First-principles data

We ran LDA on K2TaNbO6 (space group C2) (remark: doubtful: it includes the strain energy of another functional's geometry) and found that its E_form is -2.84 eV per atom.
We ran PBE on NbTiO4 (space group No. 65) and found that its E_form is -2.75 eV per atom.
We ran PBE on Fe2Zn2C (space group Cmcm) and found that its E_form is 0.07 eV per atom.
When TaWO4 (space group No. 113) is calculated with PBEsol, the E_form is -2.31 eV per atom.